We ran PBE0-D3(BJ) on the gas-phase reaction Pt(vtms)(CO)3 → Pt(CO)3 + SiMe3(vinyl) (vtms: vinyltrimethylsilane) and found that its shortest Pt-C bond length to the leaving ligand in the reactant is 2.313 Å, its upper end of the range of Pt–C distances to the leaving ligand in the optimized reactant structure is 2.342 Å, its total Mayer-Wiberg bond order to the leaving ligand is 0.51, its total Bader charge of the departing ligand in the reactant complex is 0.06 e and its electronic dissociation energy to unrelaxed fragments is 131 kJ/mol.